Calculated properties

CaAu2Zn2In (P-3m1) / r2SCAN meta-GGA / wavelength (dip in reflectance): 410 nm / reflectance (dip in reflectance): 62 %
ScMnPdPt (F-43m) / r2SCAN meta-GGA / wavelength (dip in reflectance): 400 nm / reflectance (dip in reflectance): 33 %
TiS₅ (Cmcm) / r²SCAN+rVV10 / wavelength (dip in reflectance): 650 nm / reflectance (dip in reflectance): 37 %
ThBi₂ (P4/nmm) / r²SCAN+rVV10 / wavelength (dip in reflectance): 720 nm / reflectance (dip in reflectance): 40 %
Ca₃Bi₂Sb (P6₃/mcm) / r²SCAN+rVV10 / wavelength (dip in reflectance): 550 nm / reflectance (dip in reflectance): 34 %
Sc₂PtCu₂AuAl₂ (P4̄m2) / r2SCAN meta-GGA / wavelength (dip in reflectance): 420 nm / reflectance (dip in reflectance): 32 %
YScInAl (F4̄3m) / r2SCAN meta-GGA / wavelength (dip in reflectance): 480 nm / reflectance (dip in reflectance): 54 %
YZrCu₂ (P4/mmm) / r2SCAN meta-GGA / wavelength (dip in reflectance): 400 nm / reflectance (dip in reflectance): 33 %
Cu₆Zn₈Al (R3̄) / r2SCAN meta-GGA / wavelength (dip in reflectance): 430 nm / reflectance (dip in reflectance): 45 %
MgNi₆Al₅ (Immm) / r2SCAN meta-GGA / wavelength (dip in reflectance): 590 nm / reflectance (dip in reflectance): 37 %
HfZr3C3N (R3m) / r2SCAN meta-GGA / wavelength (dip in reflectance): 660 nm / reflectance (dip in reflectance): 28 %
Ba2MgPd3Sb4 (P-4m2) / r²SCAN+rVV10 / wavelength (dip in reflectance): 520 nm / reflectance (dip in reflectance): 29 %
La₃Au₂N (C2/c) / r2SCAN meta-GGA / wavelength (dip in reflectance): 460 nm / reflectance (dip in reflectance): 30 %
BaLaAg₂ (Pmn2₁) / r2SCAN meta-GGA / wavelength (dip in reflectance): 460 nm / reflectance (dip in reflectance): 44 %
Cu₂Au₄ZnIn (R3̄m) / r2SCAN meta-GGA / wavelength (dip in reflectance): 510 nm / reflectance (dip in reflectance): 49 %
Ba2Mo2N5 (C2/m) / r2SCAN meta-GGA / wavelength (dip in reflectance): 430 nm / reflectance (dip in reflectance): 26 %
Ti₃MoC₄ (I4/mmm) / r2SCAN meta-GGA / wavelength (dip in reflectance): 650 nm / reflectance (dip in reflectance): 40 %
Mg₂TaAlB₈ (P6/mmm) / r2SCAN meta-GGA / wavelength (dip in reflectance): 410 nm / reflectance (dip in reflectance): 28 %
LuNi₄Sn (F4̄3m) / r2SCAN meta-GGA / wavelength (dip in reflectance): 400 nm / reflectance (dip in reflectance): 44 %
CaNi2Sb2 (P4/nmm) / r2SCAN meta-GGA / wavelength (dip in reflectance): 420 nm / reflectance (dip in reflectance): 34 %
BaLa3Ag4 (P4/mmm) / r2SCAN meta-GGA / wavelength (dip in reflectance): 690 nm / reflectance (dip in reflectance): 47 %
CaZn2GaAl (I-4m2) / r2SCAN meta-GGA / wavelength (dip in reflectance): 460 nm / reflectance (dip in reflectance): 51 %
Cs2KTe3 (Cmcm) / r²SCAN+rVV10 / wavelength (dip in reflectance): 510 nm / reflectance (dip in reflectance): 12 %
NaAg₅Br₈ (I4̄) / r²SCAN+rVV10 / wavelength (dip in reflectance): 650 nm / reflectance (dip in reflectance): 3 %